Computed values

At the HSE06 level, tetragonal SrAu2Ge2 in I4/mmm (crystal structure from r2SCAN) shows a G/A (ballistic) across (001) of 0.618 ×10¹⁵ S/m², a G/A (ballistic) across (100) of 0.467 ×10¹⁵ S/m², a G/A (ballistic) across (110) of 0.449 ×10¹⁵ S/m², a G/A (ballistic) across (101) of 0.489 ×10¹⁵ S/m² and a G/A (ballistic) across (111) of 0.467 ×10¹⁵ S/m².
According to B3LYP-D4/C-PCM with no outer waters, aqueous [SnCl4(H2O)2] (octahedral, singlet) has a length of the shortest Sn–Cl bond of 2.405 Å, a longest Sn–Cl bond of 2.414 Å and a d(Sn–OH2) of 2.273 Å.